Calculated properties

Compound, System, Theory, Smallest-magnitude principal value of the ¹⁴N hyperfine tensor [MHz], ¹⁴N principal hyperfine coupling constant (middle by magnitude) [MHz], A(¹⁴N) principal value (largest in magnitude) [MHz], Core polarisation term of the ¹⁴N isotropic HFCC [MHz]
beta-Si3N4, "Zn atom occupying a Si lattice site (ZnSi), charge 0, spin 1, about Cs symmetry, nucleus: N with 2 Si at 1.74 to 1.75 Å and 1 Zn at 1.95 Å, with the most spin", HSE06 hybrid DFT, -3.81, -4.68, 49.3, -18.0